Ge7Si3 (space group Cm), neutral Si-on-Ge antisite (site 4 of 7), 30-atom cell, Si-rich | PET-OMAD-S (machine-learned potential) | defect formation energy 0.0 eV
Ti<sub>6</sub>Sn<sub>2</sub>O (space group Fm-3m), neutral v<sub>Sn</sub>, 36-atom cell, μ<sub>i</sub> = μ<sub>i</sub>(pure element) | DFT (LDA) (remark: doubtful: it includes the strain energy of another functional's geometry) | defect formation energy 3.3 eV
NbSn5 (space group Pmma), V substituting for Nb, 1 in 4 | r²SCAN+SOC (remark: doubtful: it includes the strain energy of another functional's geometry) | substitution energy E<sub>sub</sub> 0.5 eV
HfTiZn2 (space group Fm-3m), neutral Hf vacancy, 32-atom cell, from the pure elements | WC (remark: doubtful: it includes the strain energy of another functional's geometry) | defect formation energy 2.1 eV
Ti2PdGe2 (space group P4/mbm) | DFT (r2SCAN) | mass density 7.343 g/cm³ | average nearest-neighbour interatomic distance 2.521 Å | a-axis length 6.447 Å | lattice parameter c 3.780 Å | average distance from Ge to its 9 nearest neighbors 2.623 Å
Zr<sub>2</sub>CrTiMn<sub>2</sub> (space group Cmcm) | DFT-PBEsol | computed energy band gap 0.0 eV
In8PAs3Sb4 (space group R3m), neutral P interstitial, 48-atom cell | hybrid DFT (HSE06) | net magnetic moment of the simulation cell (spin only) 1 Bohr magnetons | maximum site-projected spin moment 0.312 Bohr magnetons
MgZn4Te5 (space group I-4m2), Sb substituting for Te (site 1 of 3), 1 in 25 | hybrid DFT (HSE06) | computed maximum bandgap in the neighbourhood of the Fermi energy 2.120 eV | computed highest occupied to lowest unoccupied eigenvalue gap 0.000 eV
SnSi3C2Ge2 (space group C2) | GFN1-xTB (tight binding) | computed highest occupied to lowest unoccupied eigenvalue gap 0.185 eV
Mg8In3 (space group C2/m), (110) surface, 8.1 Å film | mBEEF | N(E) within ~0.2 eV of E<sub>F</sub> 0.449 states/eV per atom
Ta<sub>4</sub>CN<sub>3</sub>(11-20) (space group P-6m2), 5.9 Å thick film | DFT (r2SCAN) (remark: doubtful) | N(E) within ~0.2 eV of E<sub>F</sub> 0.500 states/eV per atom
MgTe (space group R-3m), sheet, 3 layers | HSE06+D3 | electron affinity 3.0 eV
Ti<sub>2</sub>PBi (space group P6<sub>3</sub>/mmc), neutral H<sub>i</sub>, 32-atom cell, μ<sub>i</sub> = μ<sub>i</sub>(pure element) | DFT (LDA) (remark: doubtful: it includes the strain energy of another functional's geometry) | defect formation energy 0.3 eV
Sr<sub>2</sub>RhZn(11-20) (space group R3m), 8.6 Å thick film | DFT-PBEsol | computed energy band gap 0.0 eV
PbGeTeO<sub>6</sub> (space group P312) | r²SCAN+rVV10 | volume per atom 14 Å³ per atom
indium bismuthide(100) (space group P4/nmm), 7.3 Å thick film | SevenNet-l3i5 (machine-learned potential) | surface energy σ 0.3 J m⁻²
calcium carbonate (space group P-1) | DFT (LDA) (remark: doubtful: it includes the strain energy of another functional's geometry) | heat of formation -2.6 eV atom⁻¹; vs lab value: CaCO3 (R-3c): formation enthalpy -1206.9 kJ/mol, or -2.5017 eV/atom (298 K)
Ca<sub>6</sub>NbO<sub>8</sub> (space group Fm-3m), neutral v<sub>Ca</sub>, 30-atom cell, μ<sub>i</sub> = μ<sub>i</sub>(pure element) | DFT (r2SCAN) | defect formation energy 1.1 eV
cubic BaNbO<sub>3</sub> | v2-sregTM (remark: doubtful: the k-mesh, or the interpolation on it, may be too coarse) | N(E) within ~0.4 eV of E<sub>F</sub> 0.296 states/eV per atom
hP12-tungsten diboride (space group P6<sub>3</sub>/mmc) | r²SCAN+SOC | N(E) within ~0.4 eV of E<sub>F</sub> 0.262 states/eV per atom
ordered W<sub>0.75</sub>Mo<sub>0.25</sub>(100) (space group I4/mmm), 4.5 Å thick film | hybrid DFT (HSE06) | vacuum work function 4.7 eV
ZnAl<sub>2</sub>GeN<sub>4</sub> (space group I-42m), Bi<sub>Zn</sub>, 1 of 5 replaced | DFT (LDA) (remark: doubtful: it includes the strain energy of another functional's geometry) | substitution energy E<sub>sub</sub> 5.7 eV
SnGe<sub>3</sub>RuP<sub>4</sub> (space group P1) | DFT-PBEsol | conduction-band effective mass 0.20 m_e
SrRhBi(010) (space group P2<sub>1</sub>/m), 9.0 Å thick film | DFT (r2SCAN) | surface energy σ 0.9 J m⁻²